Computed values

MACE-MPA-0 (machine-learned potential) predicts that NbZnIn2 in No. 123 has a volume per atom of 18.8 Å³ per atom.

DFT (r2SCAN) predicts that FrLuTe2 in No. 194 has a D_calc of 6.919 g cm⁻³, a mean distance to the closest neighbouring atom of 3.265 Å, a cell parameter a of 4.473 Å, a lattice parameter c of 18.10 Å and an average distance from the Lu site to its 6 nearest neighbors of 3.066 Å.